First-principles data

## Mo₄InS₈ [F4̄3m]
r²SCAN results
mean Bader charge (In): 1.34 e
mean Bader charge (Mo): 1.29 e
mean Bader charge (S): -0.81 e

## Cs2LiCeBr6 [Fm-3m]
r2SCAN+U results
mean Bader charge (Cs): 0.88 e
mean Bader charge (Li): 0.92 e
mean Bader charge (Ce): 1.97 e
mean Bader charge (Br): -0.77 e

## Ti2BC [Cmcm]
r²SCAN results
mean Bader charge (Ti): 1.62 e
mean Bader charge (B): -1.28 e
mean Bader charge (C): -1.96 e

## AlLaSe₂ [Pm]
r²SCAN results
mean Bader charge (La): 1.67 e
mean Bader charge (Al): 1.12 e
mean Bader charge (Se): -1.39 e